Computed values

* RbBC8 (P-6): r2SCAN+rVV10 bulk modulus 91 GPa
* Ruddlesden-Popper Sr2ZrO4 (I4/mmm): r²SCAN bulk modulus 129 GPa